formula & symmetry & case & functional & remark & result & experimental value \\
\hline
palladium monogermanide & P2_13 & under 15 GPa & DFT-PBEsol & - & frequency of the lowest Γ-point optical mode (negative values denote imaginary frequencies) 72.58 cm-1 & - \\
gallium phosphide & I4/m & under 1 GPa & DFT (LDA) & - & calculated bandgap 0.0 eV & GaP (sphalerite, F-43m) at ambient pressure: band gap = 2.24 eV (298 K) \\
InCuNb4 & I422 & - & DFT-r2SCAN & - & frequency of the lowest Γ-point optical mode (negative values denote imaginary frequencies) 67.33 cm-1 & - \\
Sc2MgC & R-3m & keeping the MgSc2O lattice & DFT-r2SCAN & - & avg. NN distance rNN 2.471 Å; average distance from the C site to its 6 nearest neighbors 2.229 Å & - \\
AlScGe2O7 & C2 & - & DFT (LDA) & - & hole eff. mass (directional harmonic avg.) 3.244 mₑ & - \\
Cu3Ir & Pmmm & - & AM05 & - & bulk modulus 206 GPa & - \\
CuNb5 & Cmmm & - & PET-OMat-S (machine-learned potential) & - & mean atomic volume 17 Å^3/atom & - \\
BiMgIn & F-43m & under 3 GPa & DFT-HSE06 & - & density of states within about 0.2 eV of the Fermi energy 0.220 states/eV per atom; mean Fermi velocity ⟨vF⟩ 7.839 10⁵ m/s & - \\
NiMoTa2 & P4/mmm & - & DFT-HSE06 & - & density of states within about 0.2 eV of the Fermi energy 0.620 states/eV per atom; mean Fermi velocity ⟨vF⟩ 3.981 10⁵ m/s; Voigt–Reuss–Hill shear modulus 69.91 GPa; aggregate Young's modulus Y (VRH) 190.4 GPa; C11 378.9 GPa; C12 189.8 GPa & - \\
AgYSrTe3 & Cmcm & - & PET-OMAD-S+D3(BJ) (machine-learned potential) & - & frequency of the lowest Γ-point optical mode (negative values denote imaginary frequencies) 34.88 cm-1 & - \\
scheelite-type barium tungstate & I4_1/a & (001) in-plane biaxial strain of -2% & DFT-r2SCAN & - & lattice constant a 5.531 Å; length of lattice vector c 12.96 Å; ρ_calc 6.454 g/cc; avg. NN distance rNN 1.940 Å; shortest Ba–neighbor distance in the first coordination shell 2.737 Å; maximum distance from Ba to its first-shell neighbors 2.756 Å & unstrained BaWO4 (scheelite, I41/a): a = 5.612, c = 12.706 Å; unstrained BaWO4 (tetragonal, I41/a): density = 6.35 g/cm³ \\
Al2Li2SeS3 & C2 & - & DFT-PBEsol & - & Voigt–Reuss–Hill shear modulus 20.18 GPa; aggregate Young's modulus Y (VRH) 52.73 GPa; Poisson's ratio (Voigt–Reuss–Hill average) 0.306; longitudinal acoustic velocity (polycrystalline average) 5.398 km s⁻¹; polycrystalline shear wave velocity 2.853 km s⁻¹ & - \\
zirconium trisulfide & P2_1/m & - & MACE-MPA-0+D3(BJ) (machine-learned potential) & - & frequency of the lowest Γ-point optical mode (negative values denote imaginary frequencies) 63.24 cm-1 & - \\
Mg3Hg3Se5Te & P3m1 & - & DFT-HSE06 & - & heat of formation -0.8 eV per atom & - \\
boron nitride & Fmm2 & (010) biaxial strain, ε∥ = +2%, ε⊥ = 0 & DD-PBE0 & - & calculated bandgap 5.1 eV & unstrained BN (phase not stated): band gap = 6.4 eV (300 K, indirect) \\
Ga2SrSe2Te2 & Cccm & - & DFT-r2SCAN & without LO-TO splitting & highest optical phonon frequency at Γ 266 cm-1 & - \\